Calculated properties

Q: What does binary-encounter-Bethe (BEB) theory on Hartree-Fock orbitals with an ωB97M-V threshold give for gaseous Si2Me6 (name: hexamethyldisilane) (remark: not checked against measurements)?
A: The peak total electron-impact ionization cross section is 24.2 Å² and the electron energy at the peak of the ionization cross section is 70 eV.

Task: estimate the binary-encounter-Bethe (BEB) theory on Hartree-Fock orbitals with an ωB97M-V threshold result for gaseous ZrCl3(OiPr) (name: trichloro(isopropoxo)zirconium) (remark: not checked against measurements; Hartree-Fock's electronic state may differ from DFT's).
Answer: peak total electron-impact ionization cross section 21.8 Å² and electron energy at the peak of the ionization cross section 76 eV

Task: estimate the binary-encounter-Bethe (BEB) theory on Hartree-Fock orbitals with an ωB97M-V threshold result for gaseous SnCl3(OMe) (name: trichloro(methoxo)tin) (remark: not checked against measurements).
Answer: peak total electron-impact ionization cross section 16.2 Å² and electron energy at the peak of the ionization cross section 74 eV

Task: estimate the binary-encounter-Bethe (BEB) theory on Hartree-Fock orbitals with an ωB97M-V threshold result for gaseous CI2 (name: diiodomethylene) (remark: not checked against measurements).
Answer: peak total electron-impact ionization cross section 12.2 Å² and electron energy at the peak of the ionization cross section 56 eV

Q: What does binary-encounter-Bethe (BEB) theory on Hartree-Fock orbitals with an ωB97M-V threshold give for gaseous WCl5(SH) (name: pentachloro(sulfanyl)tungsten) (remark: not checked against measurements; Hartree-Fock's electronic state may differ from DFT's)?
A: The peak total electron-impact ionization cross section is 22.2 Å² and the electron energy at the peak of the ionization cross section is 72 eV.

Task: estimate the binary-encounter-Bethe (BEB) theory on Hartree-Fock orbitals with an ωB97M-V threshold result for gaseous Ni(CO)2(PH3) (name: dicarbonyl(phosphine)nickel) (remark: not checked against measurements; its ionization threshold is unsure; Hartree-Fock's electronic state may differ from DFT's).
Answer: peak total electron-impact ionization cross section 12.4 Å² and electron energy at the peak of the ionization cross section 97 eV

Task: estimate the binary-encounter-Bethe (BEB) theory on Hartree-Fock orbitals with an ωB97M-V threshold result for gaseous SbH2 (name: antimony dihydride) (remark: not checked against measurements).
Answer: peak total electron-impact ionization cross section 5.99 Å² and electron energy at the peak of the ionization cross section 50 eV

Task: estimate the binary-encounter-Bethe (BEB) theory on Hartree-Fock orbitals with an ωB97M-V threshold result for gaseous Al(MeCp)Me2 (name: dimethyl(methylcyclopentadienyl)aluminium) (remark: not checked against measurements).
Answer: peak total electron-impact ionization cross section 22.3 Å² and electron energy at the peak of the ionization cross section 71 eV

Q: What does binary-encounter-Bethe (BEB) theory on Hartree-Fock orbitals with an ωB97M-V threshold give for gaseous InCl(OMe) (name: chloro(methoxo)indium) (remark: not checked against measurements)?
A: The peak total electron-impact ionization cross section is 11.3 Å² and the electron energy at the peak of the ionization cross section is 79 eV.

Q: What does binary-encounter-Bethe (BEB) theory on Hartree-Fock orbitals with an ωB97M-V threshold give for gaseous GeH(OMe)2 (name: hydridodimethoxogermanium) (remark: not checked against measurements)?
A: The peak total electron-impact ionization cross section is 11.8 Å² and the electron energy at the peak of the ionization cross section is 80 eV.

Q: What does binary-encounter-Bethe (BEB) theory on Hartree-Fock orbitals with an ωB97M-V threshold give for gaseous Ru(PhEt) (name: (ethylbenzene)ruthenium) (remark: not checked against measurements; Hartree-Fock's electronic state may differ from DFT's)?
A: The peak total electron-impact ionization cross section is 25.4 Å² and the electron energy at the peak of the ionization cross section is 72 eV.

Q: What does binary-encounter-Bethe (BEB) theory on Hartree-Fock orbitals with an ωB97M-V threshold give for gaseous BI2 (name: boron diiodide) (remark: not checked against measurements)?
A: The peak total electron-impact ionization cross section is 12.3 Å² and the electron energy at the peak of the ionization cross section is 54 eV.

Task: estimate the binary-encounter-Bethe (BEB) theory on Hartree-Fock orbitals with an ωB97M-V threshold result for gaseous SeH(OEt) (name: ethoxohydridoselenium) (remark: not checked against measurements).
Answer: peak total electron-impact ionization cross section 11.0 Å² and electron energy at the peak of the ionization cross section 74 eV

Task: estimate the binary-encounter-Bethe (BEB) theory on Hartree-Fock orbitals with an ωB97M-V threshold result for gaseous CH2FCH2F (name: 1,2-difluoroethane).
Answer: peak total electron-impact ionization cross section 6.50 Å²

Task: estimate the binary-encounter-Bethe (BEB) theory on Hartree-Fock orbitals with an ωB97M-V threshold result for gaseous GaF3(NHMe2) (name: (dimethylamine)trifluorogallium) (remark: not checked against measurements).
Answer: peak total electron-impact ionization cross section 12.1 Å² and electron energy at the peak of the ionization cross section 104 eV

Task: estimate the binary-encounter-Bethe (BEB) theory on Hartree-Fock orbitals with an ωB97M-V threshold result for gaseous MgH(OMe) (name: hydrido(methoxo)magnesium) (remark: not checked against measurements).
Answer: peak total electron-impact ionization cross section 8.58 Å² and electron energy at the peak of the ionization cross section 65 eV